Simulation summary

## ScZn3AlO6 (R3m)
DFT-LDA results
remark: doubtful: it includes the strain energy of another functional's geometry
formation energy per atom: -2.61 eV/atom

## KAlTe2 (I-42d)
r2SCAN+rVV10 results
formation energy per atom: -0.90 eV/atom

## TiPdCuAu (I-4m2)
r2SCAN meta-GGA results
formation energy per atom: -0.38 eV/atom

## InGa3Bi4S4 (P1)
r2SCAN+D3(BJ) results
formation energy per atom: -0.46 eV/atom